{"formula": "rhombohedral AlLaO3", "sg": "R-3c, #167", "case": "interstitial Zn", "xc": "HSE06", "remark": "a lower state may be missing; r2SCAN misplaces the host's 4f levels; the host's gap may be too narrow; this method missed its lab check", "(2+/1+) thermodynamic transition level above the valence band edge [eV]": 4.31, "(2+/1+) thermodynamic transition level below the conduction band edge [eV]": 1.17}
{"formula": "scandium aluminum nitride ScAl7N8", "sg": "Cm, #8", "case": "Pt-on-Sc substitution, atomically ordered alloy", "xc": "G0W0@r2SCAN + r2SCAN relaxation energies", "remark": "spin-orbit coupling matters here, and is left out; less sure for a partly filled d or f shell; an unsure finite-size correction; the host's gap may be too narrow; not converged with the cell's size; not checked against measurements", "(2-/3-) thermodynamic transition level above the valence band edge [eV]": 4.55}
{"formula": "alpha-Al2O3", "sg": "R-3c, #167", "case": "Tc-on-Al substitution, M_tot = 3 μ_B at q = +1, M_tot = 2 μ_B at q = 0", "xc": "DD-r2SCAN", "(1+/0) thermodynamic transition level above the valence band edge [eV]": 4.99, "(1+/0) thermodynamic transition level below the conduction band edge [eV]": 5.15}
{"formula": "wurtzite GaN", "case": "Zn-Fe pair (Zn_Ga–Fe_Ga), overall spin moment 4 μB when the defect charge is 0, 5 μB when it is -1, metastable arrangement when it is 0", "xc": "HISS", "remark": "this method missed its lab check", "(0/1-) thermodynamic transition level above the valence band edge [eV]": 0.79, "(0/1-) thermodynamic transition level below the conduction band edge [eV]": 3.27}
{"formula": "an adatom of Cu on free-standing monolayer 1T-PtSe2", "xc": "r2SCAN+rVV10 + SOC", "remark": "at one charge the adatom has sunk in, nearly as a split interstitial; such values missed their lab check", "(0/1-) thermodynamic transition level above the valence band edge [eV]": 1.16, "(0/1-) thermodynamic transition level below the conduction band edge [eV]": 0.23, "CTL (0/-1) w.r.t. vacuum [eV]": -4.59}
{"formula": "MgZnO2", "sg": "Pmc21", "case": "interstitial P, an ordered alloy", "xc": "HSE06", "remark": "a lower state may be missing; the host's gap may be too narrow; this method missed its lab check", "(3+/1+) thermodynamic transition level above the valence band edge [eV]": 2.54, "(3+/1+) thermodynamic transition level below the conduction band edge [eV]": 1.33, "(1+/0) thermodynamic transition level above the valence band edge [eV]": 2.80, "(1+/0) thermodynamic transition level below the conduction band edge [eV]": 1.06}
{"formula": "hafnium zirconium oxide HfZrO4", "sg": "P2_1, #4", "case": "Ba-on-Zr substitution, atomically ordered alloy", "xc": "r2SCAN with HSE06 band edges + a polaron self-interaction correction", "remark": "a charge may not be stable; the host's gap may be too narrow; the carriers probably lie mostly on the host's atoms", "(0/1-) thermodynamic transition level above the valence band edge [eV]": 1.36, "(0/1-) thermodynamic transition level below the conduction band edge [eV]": 4.35, "(1-/2-) thermodynamic transition level above the valence band edge [eV]": 1.55, "(1-/2-) thermodynamic transition level below the conduction band edge [eV]": 4.15}
{"formula": "BN", "sg": "F-43m", "case": "Zn on B's site, net spin 1 μB at charge 0 and 0 μB at charge -1", "xc": "HISS", "remark": "this method missed its lab check", "(0/1-) thermodynamic transition level above the valence band edge [eV]": 1.06, "(0/1-) thermodynamic transition level below the conduction band edge [eV]": 5.59}
{"formula": "Mg3CdTe4", "sg": "P-43m", "case": "Si on Mg's site, an ordered alloy", "xc": "r2SCAN+rVV10 with HSE06 band edges", "remark": "spin-orbit coupling matters here, and is left out; a charge may not be stable; the host's gap may be too narrow", "(0/1-) thermodynamic transition level above the valence band edge [eV]": 2.72, "(0/1-) thermodynamic transition level below the conduction band edge [eV]": 0.03}
{"formula": "wurtzite ZnO", "case": "Au-on-Zn substitution, charge-state-specific ground-state geometry", "xc": "r²SCAN", "remark": "not checked against measurements", "(1+/0) thermodynamic transition level above the valence band edge [eV]": 0.04, "rate of change with pressure of ET − EV for the (+1/0) level [meV/GPa]": -33, "pressure coefficient of EC − ε(+1/0) [meV/GPa]": 44}
{"formula": "α-quartz GeO2", "sg": "P3121", "case": "Be on Ge's site", "xc": "DD-RSH-CAM", "remark": "not converged with the cell's size; the host's gap may be too wide", "(3+/2+) thermodynamic transition level above the valence band edge [eV]": 2.41, "(3+/2+) thermodynamic transition level below the conduction band edge [eV]": 5.97, "(2+/0) thermodynamic transition level above the valence band edge [eV]": 3.76, "(2+/0) thermodynamic transition level below the conduction band edge [eV]": 4.62}
{"formula": "cubic La2O3", "sg": "Ia-3, #206", "case": "interstitial Ru", "xc": "DD-RSH-CAM", "remark": "a lower state may be missing; less sure for a partly filled d or f shell; r2SCAN misplaces the host's 4f levels; the host's gap may be too wide; this method missed its lab check", "(4+/3+) thermodynamic transition level above the valence band edge [eV]": 2.00, "(4+/3+) thermodynamic transition level below the conduction band edge [eV]": 4.22, "(3+/2+) thermodynamic transition level above the valence band edge [eV]": 2.80, "(3+/2+) thermodynamic transition level below the conduction band edge [eV]": 3.41, "(2+/1+) thermodynamic transition level above the valence band edge [eV]": 4.24, "(2+/1+) thermodynamic transition level below the conduction band edge [eV]": 1.98}